Task: estimate the harmonic transition-state theory on RPBE//rev-vdW-DF2 result for the elementary step HCOOH(ad) → CHOH(ad) + O(ad) on acac-modified Mo(110) (ligand density 2.3 nm⁻²) (1.75 nm² cell, acac: acetylacetonate) (remark: the layer has a lower arrangement that the search missed; the reactant is unbound in this method, so this means little).
Answer: decadic logarithm of the forward rate coefficient in s⁻¹ at 200 °C 13.0, decadic logarithm of the forward rate coefficient in s⁻¹ at 300 °C 13.1 and decadic logarithm of the forward rate coefficient in s⁻¹ at 400 °C 13.1

Q: What does harmonic transition-state theory on rev-vdW-DF2 give for the reaction Rh(EtCp)(CO)2* + O* → Rh(cyclo[C(CHCH3)CHCHCHCH])(CO)2* + OH* on Rh(111) precovered with 7.6 O per nm² (lateral cell area: 1.57 nm²) (remark: this method missed its lab check on clean surfaces' barriers; the layer rearranges into a higher form than its reference, and a lower one may exist; the layer has a lower arrangement that the search missed; the search may have missed a lower arrangement of the layer; may be too fast, as any rise to the separated fragments isn't counted)?
A: The 200 °C forward rate constant per site at unit coverages, log10(k/s⁻¹) is 6.8, the 300 °C forward rate constant per site at unit coverages, log10(k/s⁻¹) is 7.8 and the 400 °C forward rate constant per site at unit coverages, log10(k/s⁻¹) is 8.5.

Task: estimate the harmonic transition-state theory on rev-vdW-DF2 result for the reaction HCOOH* → HCOO* + H* on Ir(100) (remark: this method missed its lab check on barriers).
Answer: decadic logarithm of the forward rate coefficient in s⁻¹ at 200 °C 10.6, decadic logarithm of the forward rate coefficient in s⁻¹ at 300 °C 11.0, decadic logarithm of the forward rate coefficient in s⁻¹ at 400 °C 11.3, log10 of the reverse rate constant in s⁻¹ at 300 °C, per site at unit coverages 4.0 and log10 of the reactive sticking coefficient at 300 °C 0.0

Task: estimate the harmonic transition-state theory on r2SCAN+rVV10//rev-vdW-DF2 result for the reaction Ru(tmm)(CO)3* → Ru(CH2C(CH)CH2)(CO)3* + H* on Ru(10-15) precovered with 11.8 H per nm² (1.69 nm² cell, tmm: trimethylenemethane) (remark: the same calculation in rev-vdW-DF2 missed its lab check on clean surfaces' barriers; a ligand is bound by another atom than usual; may be too fast, as any rise to the separated fragments isn't counted).
Answer: decadic logarithm of the forward rate coefficient in s⁻¹ at 200 °C 2.1, decadic logarithm of the forward rate coefficient in s⁻¹ at 300 °C 4.0 and decadic logarithm of the forward rate coefficient in s⁻¹ at 400 °C 5.3